## Mo diffusion along the coincidence interface of Ru(0001) with β-Si3N4(0001), 25:3 heterointerface supercell, azimuthal angle 30°, misfit strain of 2.6% and 2.6% accommodated in Si$_{3}$N$_{4}$
PBEsol results
remark: the same calculation in r2SCAN missed its lab check; an idealized interface
Q along [2-1-10] (formation + migration): 3.94 eV
Q along [01-10] (formation + migration): 3.94 eV
activation energy in the easiest direction minus the bulk value: -1.62 eV
effective boundary activation energy with segregation, Q$_{gb}$ + E$_{seg}$, minus the bulk activation energy (lowest-Q direction): -2.12 eV

## H diffusion along the Σ5 (210)[001] symmetric tilt grain boundary in fcc Al
r2SCAN results
remark: this method missed its lab check
Q along [001] (formation + migration): 0.26 eV
Q along [1-20] (formation + migration): 0.26 eV
activation energy in the easiest direction minus the bulk value: 0.05 eV
effective boundary activation energy with segregation, Q$_{gb}$ + E$_{seg}$, minus the bulk activation energy (lowest-Q direction): -0.29 eV

## silver diffusion along the Σ11 (113)[1-10] symmetric tilt grain boundary in face-centered cubic rhodium
PBEsol results
remark: the same calculation in r2SCAN missed its lab check
Q along [1-10] (formation + migration): 2.74 eV
Q along [33-2] (formation + migration): 3.62 eV
activation energy in the easiest direction minus the bulk value: -1.09 eV
effective boundary activation energy with segregation, Q$_{gb}$ + E$_{seg}$, minus the bulk activation energy (lowest-Q direction): -1.43 eV

## Th migration in bulk Ir
r2SCAN results
remark: this method missed its lab check
activation energy of diffusion, E$_{a}$, with any defect formation energy included: 3.00 eV